Computed values

With r2SCAN, we obtain for substitutional phosphorus on the silicon site (PSi) in α-quartz silicon dioxide in P3₂21 (total magnetic moment 0 μB for q = +1 and 1 μB for q = 0) (remark: one charge is never the lowest (negative U)) a configuration coordinate displacement ΔQ for the +1/0 transition of 4.68 amu^½ Å and a max. atomic displacement, +1/0 of 0.54 angstrom.
With HSE06, we obtain for the complex formed by substitutional fluorine on the oxygen site and an oxygen-site vacancy (FO–VO) in monoclinic hafnium dioxide in P2₁/c (O sites with 3 Hf ligands, mean bond length 2.08 Å, and 3 Hf ligands, mean bond length 2.08 Å, net spin moment 0 μB when the charge is +3 and 1 μB when it is +2) (remark: the pair isn't bound at some charges) a configuration coordinate displacement ΔQ for the +3/+2 transition of 3.70 amu^½ Å and a max. atomic displacement, +3/+2 of 0.23 angstrom.
Calculations on substitutional palladium on the gallium site (PdGa) in GaN (gallium(III) nitride) (total magnetic moment 3 μB for q = 0 and 2 μB for q = -1) with r2SCAN yield a configuration coordinate displacement ΔQ for the 0/-1 transition of 1.45 amu^½ Å and a max. atomic displacement, 0/-1 of 0.17 angstrom.
Calculations on boron in an interstitial position (Bᵢ) in 4H-carborundum in P6₃mc (net spin moment: 0 μB for charge +3, 1 μB for charge +2, metastable defect configuration for charge +2) with HISS yield a configuration coordinate displacement ΔQ for the +3/+2 transition of 2.67 amu^½ Å and a max. atomic displacement, +3/+2 of 0.68 angstrom.
With HISS, we obtain for substitutional phosphorus on the nitrogen site (PN) in β-trisilicon tetranitride in P6₃/m (N site with 3 Si ligands, mean bond length 1.73 Å, net spin moment 0 μB when the charge is +2 and 1 μB when it is +1) (remark: one charge is never the lowest (negative U)) a configuration coordinate displacement ΔQ for the +2/+1 transition of 3.87 amu^½ Å and a max. atomic displacement, +2/+1 of 0.59 angstrom.
Calculations on a platinum substitutional (PtSi) in Si (elemental silicon) (total magnetic moment 0 μB for q = +2 and 1 μB for q = +1) with HISS yield a configuration coordinate displacement ΔQ for the +2/+1 transition of 2.22 amu^½ Å and a max. atomic displacement, +2/+1 of 0.11 angstrom.
Calculations on cobalt in an interstitial position (Coᵢ) in alpha-aluminium oxide in R3̄c (total magnetic moment 0 μB for q = -1 and 1 μB for q = -2) with DD-r2SCAN yield a configuration coordinate displacement ΔQ for the -1/-2 transition of 8.17 amu^½ Å and a max. atomic displacement, -1/-2 of 0.83 angstrom.